Simulation summary

DFT-LDA gives wurtzite-type Al0.75Sc0.25N doped with silicon on 4.17% of the cation sites and carbon on 4.17% of the anion sites (stress-free, one quasi-random Al34Sc12Si2C2N46 cell) (remark: the same calculation in r2SCAN+rVV10 missed its lab check) an optical permittivity perpendicular to c of 5.27 and an optical permittivity along c of 5.58.
DFT-LDA predicts that wurtzite AlN with 33.3% Sc on the cation sublattice, the Sc atoms filling neighboring basal planes in turn (stress-free, Al32Sc16N48 cell) (remark: the same calculation in r2SCAN+rVV10 missed its lab check) has an optical permittivity perpendicular to c of 5.48 and an optical permittivity along c of 5.51.
HSE predicts that wurtzite-type AlN with zinc substituted on 25% and hafnium on 25% of the cation sites (stress-free, one quasi-random Al24Zn12Hf12N48 cell) (remark: the same calculation in r2SCAN+rVV10 missed its lab check) has an optical permittivity perpendicular to c of 5.14 and an optical permittivity along c of 5.37.
r²SCAN predicts that wurtzite Al0.67Sc0.33N with Si on 6.25% of the cation sites and compensating vacancies on 2.08% of the cation sites (stress-free, one quasi-random Al28Sc16Si3N48 cell) (remark: the same calculation in r2SCAN+rVV10 missed its lab check) has an optical permittivity perpendicular to c of 4.97 and an optical permittivity along c of 5.19.
r²SCAN gives wurtzite AlN with Si on 12.5% of the cation sites and compensating vacancies on 4.17% of the cation sites (stress-free, one quasi-random Al40Si6N48 cell) (remark: the same calculation in r2SCAN+rVV10 missed its lab check) an optical permittivity perpendicular to c of 4.18 and an optical permittivity along c of 4.37.
DFT-LDA gives wurtzite-type AlN with magnesium substituted on 16.7% and hafnium on 16.7% of the cation sites ((0001) film at -3% biaxial strain, one quasi-random Al32Mg8Hf8N48 cell) (remark: the same calculation in r2SCAN+rVV10 missed its lab check) an optical permittivity perpendicular to c of 5.16 and an optical permittivity along c of 5.42.
GGA-PBEsol predicts that La-doped wurtzite GaN with La on 8.33% of cation sites ((0001) film at -2% biaxial strain, one quasi-random Ga44La4N48 cell) (remark: the same calculation in r2SCAN+rVV10 missed its lab check) has an optical permittivity perpendicular to c of 6.22 and an optical permittivity along c of 6.54.
r²SCAN predicts that wurtzite Al0.75Sc0.25N with Mg on 2.08% of the cation sites and Si on 2.08% of the cation sites (stress-free, one quasi-random Al34Sc12SiMgN48 cell) (remark: the same calculation in r2SCAN+rVV10 missed its lab check) has an optical permittivity perpendicular to c of 4.77 and an optical permittivity along c of 4.99.
r²SCAN gives AlN (wurtzite), Y content 8.33% of all cation sites, Y in alternate (0001) layers only (stress-free, Al44Y4N48 cell) (remark: the same calculation in r2SCAN+rVV10 missed its lab check) an optical permittivity perpendicular to c of 4.46 and an optical permittivity along c of 4.57.
DFT-LDA predicts that wurtzite-type AlN with lithium substituted on 4.17% and titanium on 8.33% of the cation sites (stress-free, one quasi-random Al42Ti4Li2N48 cell) (remark: the same calculation in r2SCAN+rVV10 missed its lab check) has an optical permittivity perpendicular to c of 4.89 and an optical permittivity along c of 5.20.
r²SCAN gives wurtzite Al0.75Sc0.25N with 18.8% Be on the cation sublattice compensated by V_N on 6.25% of N sites (stress-free, one quasi-random Al27Sc12Be9N45 cell) (remark: the same calculation in r2SCAN+rVV10 missed its lab check) an optical permittivity perpendicular to c of 4.77 and an optical permittivity along c of 5.01.
r2SCAN+rVV10 gives wurtzite AlN with Ga on 4.17% of the cation sites and Y on 4.17% of the cation sites (stress-free, one quasi-random Al44Ga2Y2N48 cell) (remark: this method missed its lab check) an optical permittivity perpendicular to c of 4.38 and an optical permittivity along c of 4.54.
GGA-PBEsol gives La-doped wurtzite AlN with La on 33.3% of cation sites (stress-free, one quasi-random Al32La16N48 cell) (remark: the same calculation in r2SCAN+rVV10 missed its lab check) an optical permittivity perpendicular to c of 6.69 and an optical permittivity along c of 6.64.
r2SCAN+rVV10 gives wurtzite GaN with Zn on 6.25% of the cation sites and compensating vacancies on 2.08% of the N sites (stress-free, one quasi-random Ga45Zn3N47 cell) (remark: this method missed its lab check) an optical permittivity perpendicular to c of 5.66 and an optical permittivity along c of 5.84.
r²SCAN gives Lu-doped wurtzite Al0.67Sc0.33N with Lu on 8.33% of cation sites (stress-free, one quasi-random Al28Sc16Lu4N48 cell) (remark: the same calculation in r2SCAN+rVV10 missed its lab check) an optical permittivity perpendicular to c of 5.15 and an optical permittivity along c of 5.37.
DFT-LDA gives wurtzite AlN with Gd on 33.3% of the cation sites ((0001) film at -1% biaxial strain, one quasi-random Al32Gd16N48 cell) (remark: the same calculation in r2SCAN+rVV10 missed its lab check) an optical permittivity perpendicular to c of 5.92 and an optical permittivity along c of 5.95.
DFT-LDA predicts that wurtzite-type AlN with magnesium substituted on 16.7% and titanium on 16.7% of the cation sites ((0001) film at +2% biaxial strain, one quasi-random Al32Mg8Ti8N48 cell) (remark: the same calculation in r2SCAN+rVV10 missed its lab check) has an optical permittivity perpendicular to c of 5.41 and an optical permittivity along c of 5.84.
r2SCAN+rVV10 gives wurtzite Al0.75Sc0.25N with Ca on 4.17% of the cation sites and O on 4.17% of the anion sites (stress-free, one quasi-random Al34Sc12Ca2N46O2 cell) (remark: this method missed its lab check) an optical permittivity perpendicular to c of 4.79 and an optical permittivity along c of 4.99.
DFT-LDA gives wurtzite GaN with Ca on 8.33% of the cation sites and Zr on 8.33% of the cation sites ((0001) film at -2% biaxial strain, one quasi-random Ga40Ca4Zr4N48 cell) (remark: the same calculation in r2SCAN+rVV10 missed its lab check) an optical permittivity perpendicular to c of 6.01 and an optical permittivity along c of 6.31.
GGA-PBEsol gives Sc-doped wurtzite AlN with Sc on 27.1% of cation sites ((0001) film at +1% biaxial strain, one quasi-random Al35Sc13N48 cell) (remark: the same calculation in r2SCAN+rVV10 missed its lab check) an optical permittivity perpendicular to c of 5.27 and an optical permittivity along c of 5.57.
GGA-PBEsol gives Y-doped wurtzite Ga0.75Sc0.25N with Y on 8.33% of cation sites (stress-free, one quasi-random Ga32Sc12Y4N48 cell) (remark: the same calculation in r2SCAN+rVV10 missed its lab check) an optical permittivity perpendicular to c of 6.34 and an optical permittivity along c of 6.51.
r²SCAN gives Lu-doped wurtzite AlN with Lu on 8.33% of cation sites ((0001) film at +3% biaxial strain, one quasi-random Al44Lu4N48 cell) (remark: the same calculation in r2SCAN+rVV10 missed its lab check) an optical permittivity perpendicular to c of 4.48 and an optical permittivity along c of 4.63.
r²SCAN predicts that wurtzite-type Al0.67Sc0.33N with calcium substituted on 8.33% and hafnium on 8.33% of the cation sites (stress-free, one quasi-random Al24Sc16Hf4Ca4N48 cell) (remark: the same calculation in r2SCAN+rVV10 missed its lab check) has an optical permittivity perpendicular to c of 5.27 and an optical permittivity along c of 5.55.
GGA-PBEsol predicts that wurtzite AlN with In on 16.7% of the cation sites ((0001) film at +3% biaxial strain, one quasi-random Al40In8N48 cell) (remark: the same calculation in r2SCAN+rVV10 missed its lab check) has an optical permittivity perpendicular to c of 5.12 and an optical permittivity along c of 5.31.
r2SCAN+rVV10 predicts that Sc-doped wurtzite AlN with Sc on 20.8% of cation sites (stress-free, one quasi-random Al38Sc10N48 cell) (remark: this method missed its lab check) has an optical permittivity perpendicular to c of 4.69 and an optical permittivity along c of 4.90.
r2SCAN+rVV10 predicts that wurtzite-type ZnO with lithium substituted on 16.7% and aluminum on 16.7% of the cation sites (stress-free, one quasi-random Zn32Li8Al8O48 cell) (remark: this method missed its lab check) has an optical permittivity perpendicular to c of 3.70 and an optical permittivity along c of 3.79.
GGA-PBEsol predicts that wurtzite-type AlN with beryllium substituted on 16.7% and silicon on 16.7% of the cation sites (stress-free, one quasi-random Al32Be8Si8N48 cell) (remark: the same calculation in r2SCAN+rVV10 missed its lab check) has an optical permittivity perpendicular to c of 4.63 and an optical permittivity along c of 4.86.
HSE predicts that In-doped wurtzite Al0.83Sc0.17N with In on 16.7% of cation sites (stress-free, one quasi-random Al32Sc8In8N48 cell) (remark: the same calculation in r2SCAN+rVV10 missed its lab check) has an optical permittivity perpendicular to c of 4.77 and an optical permittivity along c of 4.96.
DFT-LDA predicts that Er-doped wurtzite AlN with Er on 16.7% of cation sites (stress-free, one quasi-random Al40Er8N48 cell) (remark: the same calculation in r2SCAN+rVV10 missed its lab check) has an optical permittivity perpendicular to c of 5.04 and an optical permittivity along c of 5.21.
r²SCAN gives wurtzite GaN with In on 50% of the cation sites (stress-free, one quasi-random Ga24In24N48 cell) (remark: the same calculation in r2SCAN+rVV10 missed its lab check) an optical permittivity perpendicular to c of 6.66 and an optical permittivity along c of 6.86.
DFT-LDA gives wurtzite AlN with Mg on 16.7% of the cation sites and Si on 16.7% of the cation sites ((0001) film at 0% biaxial strain, one quasi-random Al32Mg8Si8N48 cell) (remark: the same calculation in r2SCAN+rVV10 missed its lab check) an optical permittivity perpendicular to c of 4.51 and an optical permittivity along c of 4.73.
DFT-LDA predicts that Nd-doped wurtzite GaN with Nd on 8.33% of cation sites (stress-free, one quasi-random Ga44Nd4N48 cell) (remark: the same calculation in r2SCAN+rVV10 missed its lab check) has an optical permittivity perpendicular to c of 6.09 and an optical permittivity along c of 6.23.